DFT results

GGA-PBEsol predicts that Cs2PdAs2 (Cmcm) has an average volume per atom of 33 Å^3/atom.
MACE-MPA-0 (machine-learned potential) predicts that ordered Ni2In1.5Al1.5 (P2/m) (-1.2% uniaxial strain along [100]) has an average volume per atom of 16 Å^3/atom.
GGA-PBE predicts that RuCo4Si10 (Immm) (+0.75% biaxial strain in the (001) plane) has an average volume per atom of 13 Å^3/atom.
MACE-MPA-0 (machine-learned potential) gives MoRu (P-6m2) (+1% uniaxial strain along [11-20]) an average volume per atom of 15 Å^3/atom.